Computed values

Compound; Case; Functional; Distance from S to Si (the 4 nearest Si) [Å]; Stretching force constant between S and Si (the 4 nearest Si) [eV/Å²]
3C-silicon carbide; S_C, charge +1, 1 unpaired electron; HSE06; 2.19; 7.8